At the r²SCAN with HSE06 band edges level, Sc replacing Hf in Hf3N4 (C2/m, No. 12) (4i site, fractional coordinates 0.23, 0, 0.73, growth regime where this defect forms most readily) shows a midgap formation energy of 1.43 eV.
At the r²SCAN with HSE06 band edges level, a Zn interstitial in Zn3CdO4 (Pmn2_1, No. 31) (growth conditions giving the lowest defect formation energy) (remark: further charges may be stable) shows a midgap formation energy of 0.39 eV.
At the r²SCAN with HSE06 band edges level, Cl replacing O in h-InYO3 (Wyckoff 6c, x = 0.36, y = 0, z = 0.44, in the chemical potential limit that most favors the defect) (remark: further charges may be stable) shows a midgap formation energy of 0.50 eV.
At the r²SCAN with HSE06 band edges level, Mn replacing Mg in MgBaO2 (P4/nmm, No. 129) (growth conditions giving the lowest defect formation energy) shows a midgap formation energy of -0.75 eV.
According to r²SCAN with HSE06 band edges, Nb replacing W in MoWO6 (Amm2, No. 38) (growth conditions giving the lowest defect formation energy) has a midgap formation energy of 1.13 eV.
According to r²SCAN with HSE06 band edges, Cl replacing O in TiGeO4 (Cmmm, No. 65) (Wyck. 4h, x/a = 0.2, y/b = 0, z/c = 0.5, allowed chemical potentials that minimize the defect's E_f) (remark: further charges may be stable) has a midgap formation energy of 1.67 eV.
According to r²SCAN with HSE06 band edges, F on O's site in Ca2LaNbO6 (Pc) (site 2a at 0.97 0.47 0.81, in the growth that favours it most) (remark: further charges may be stable) has a midgap formation energy of -0.79 eV.
At the r²SCAN with HSE06 band edges level, an O monovacancy in Mg2SiO4 (P-3m1, No. 164) (6i site, fractional coordinates 0.19, 0.81, 0.22, growth regime where this defect forms most readily) (remark: further charges may be stable) shows a midgap formation energy of 1.53 eV.
At the r²SCAN with HSE06 band edges level, Nb on Ti's site in normal spinel Mg2TiO4 (Fd-3m) (in the growth that favours it most) shows a midgap formation energy of -0.69 eV.
At the r²SCAN with HSE06 band edges level, interstitial Ba in BaSi4O9 (P321) (in the growth that favours it most) (remark: further charges may be stable) shows a midgap formation energy of 3.08 eV.
According to r²SCAN with HSE06 band edges, Al on Hf's site in β-HfMo2O8 (C2/c) (in the growth that favours it most) has a midgap formation energy of 2.71 eV.
At the r²SCAN with HSE06 band edges level, Sb replacing Ge in Hf3GeO8 (I-42m, No. 121) (growth conditions giving the lowest defect formation energy) shows a midgap formation energy of 1.17 eV.
At the r²SCAN with HSE06 band edges level, Ti on Mg's site in MgTi2O2(PO4)2 (P21/c) (in the growth that favours it most) (remark: further charges may be stable) shows a midgap formation energy of -1.60 eV.
At the r²SCAN with HSE06 band edges level, antisite Al on the Sc sublattice in Al4Sc2Sr6O15 (C2, No. 5) (growth conditions giving the lowest defect formation energy) (remark: further charges may be stable) shows a midgap formation energy of 0.72 eV.
According to r²SCAN with HSE06 band edges, W replacing Nb in Nb3CuO8 (P2_1/c, No. 14) (Wyckoff site 4e at 0.25, 0.75, 0.42, growth conditions giving the lowest defect formation energy) (remark: further charges may be stable) has a midgap formation energy of 0.86 eV.
According to r²SCAN with HSE06 band edges, Mn replacing Cd in CdNaAs (Pnma, No. 62) (growth conditions giving the lowest defect formation energy) has a midgap formation energy of 0.34 eV.
According to r²SCAN with HSE06 band edges, Sb replacing Ge in BaGeOF4 (Pbcm, No. 57) (growth conditions giving the lowest defect formation energy) has a midgap formation energy of 0.47 eV.
According to r²SCAN with HSE06 band edges, antisite Ti on the Zr sublattice in TiZrO4 (P2/c, No. 13) (growth conditions giving the lowest defect formation energy) has a midgap formation energy of 0.97 eV.
According to r²SCAN with HSE06 band edges, antisite Bi on the Ba sublattice in BiBaSbO6 (P-31c, No. 163) (chemical potential limit: equilibrium with host decomposition phases) (remark: further charges may be stable) has a midgap formation energy of 1.05 eV.
At the r²SCAN with HSE06 band edges level, Mg on W's site in double perovskite Ba2MgWO6 (Fm-3m) (in the growth that favours it most) shows a midgap formation energy of 2.72 eV.
At the r²SCAN with HSE06 band edges level, Mg on In's site in InAlO3 (P63/mmc) (in the growth that favours it most) (remark: further charges may be stable) shows a midgap formation energy of 0.94 eV.
At the r²SCAN with HSE06 band edges level, Sb on Ge's site in Sr3GeO5 (P4/ncc) (in the growth that favours it most) shows a midgap formation energy of 1.66 eV.
At the r²SCAN with HSE06 band edges level, a Li interstitial in CuLiO (I4/mmm, No. 139) (growth conditions giving the lowest defect formation energy) (remark: further charges may be stable) shows a midgap formation energy of 1.53 eV.
At the r²SCAN with HSE06 band edges level, N replacing O in kappa-Al2O3 (Wyck. 4a, frac. coords. 0.02 0.82 0.13, most defect-favoring growth limit) (remark: further charges may be stable) shows a midgap formation energy of 1.38 eV.